TaNbW2 (Pm)
functional: DFT-PBE
average volume per atom: 17.1 Å^3/atom